First-principles data

Crystal & Symmetry & System & measured & Theory & Remark & Result \\
\hline
orthorhombic Pt$_2$PdCo$_3$ & #38 & lattice parameters set to Co$_3$PdNi$_2$ values & - & GGA-PBEsol & - & net magnetization 1.06 Bohr magnetons per atom \\
orthorhombic Al$_7$Cu$_2$Pt$_5$ & #65 & - & - & r²SCAN & - & ΔH$_f$ -0.82 eV per atom \\
tetragonal Pd$_5$Pt$_2$Fe$_2$Mn & #99 & under biaxial strain of -2.4% in the (001) plane & - & GGA-PBEsol & - & average volume per atom 13.8 A^3/atom \\
Y5P & R-3m & - & - & LDA & - & near-Fermi-level density of states (DOS, window half-width ≈ 0.2 eV) 1.316 states/eV per atom \\
tetragonal SnNiAu$_2$ & #123 & - & - & LDA & - & near-Fermi-level density of states (DOS, window half-width ≈ 0.2 eV) 0.646 states/eV per atom; average Fermi velocity 5.071 10⁵ m/s \\
rhombohedral Mn$_2$SbBi & #166 & - & - & r²SCAN & - & density 7.779 g/cc; mean nearest-neighbour distance 2.841 Å; a-axis length 4.059 Å; length of lattice vector c 19.77 Å; mean Mn-site bond distance (CN = 6) 2.866 Å \\
rhombohedral ScMg$_2$N & #166 & - & - & GGA-PBEsol & - & elastic tensor component C$_{44}$ 14.78 GPa; Poisson's ratio from the Hill-averaged bulk and shear moduli 0.313; polycrystalline longitudinal elastic wave velocity v$_l$ 6.132 km/s; v$_t$ (polycrystal) 3.197 km/s; θ$_D$ from the mean sound velocity 411.8 K \\
orthorhombic aluminum tetraoxycarbide & #36 & under biaxial strain of +2% in the (001) plane & - & GW (G0W0 from PBEsol) & - & theoretical E$_g$ 5.66 eV \\
Cu2ZnCdGa2S6 & P1 & -1.2% biaxial strain in the (001) plane & - & PET-OMAD-S (machine-learned potential) & - & average volume per atom 19.1 A^3/atom \\
tetragonal Be$_4$KAs$_3$ & #123 & - & - & r2SCAN+SOC & - & hole effective mass m$_h$* harmonically averaged over directions 0.270 mₑ \\
TiP-type HfAs & P63/mmc & +1% biaxial strain in the (0001) plane & - & r²SCAN & - & perpendicular strain ε$_⊥$ along the (0001) normal -0.935 % \\
orthorhombic Co$_2$TaY$_2$ & #71 & under biaxial strain of +1.5% in the (001) plane & - & r²SCAN & - & near-Fermi-level density of states (DOS, window half-width ≈ 0.2 eV) 0.850 states/eV per atom; energy difference ΔE with respect to the unstrained lattice 5.217 meV/atom; average in-plane stress (σ$_{xx}$ + σ$_{yy}$)/2 (tensile > 0) 2.868 GPa \\
hexagonal HfLa$_2$CaO$_6$ & #187 & - & - & HSE & - & optical absorption threshold at 10 per micron 6.007 eV; 589 nm reflectivity 10.91 %; 589 nm refractive index 1.987; extinction coefficient k at 589 nm 0.002; 193 nm refractive index 2.531; extinction coefficient k at 193 nm 0.320 \\
V2GaC & R-3m & - & - & PBEsol+SOC & doubtful: it includes the strain energy of another functional's geometry & ΔH$_f$ -0.53 eV per atom \\
orthorhombic silver gallium telluride & #38 & uniaxial ε_[010] = -2.4%, ε$_⊥$ = 0 & unstrained AgGaTe2 (chalcopyrite, I-42d): band gap 1.31 eV (300 K, direct) & GGA-PBEsol & - & theoretical E$_g$ 0.00 eV \\
cubic AlAu$_2$Zr & #225 & - & - & RPA@r2SCAN & doubtful: it includes the strain energy of another functional's geometry & ΔH$_f$ -0.55 eV per atom \\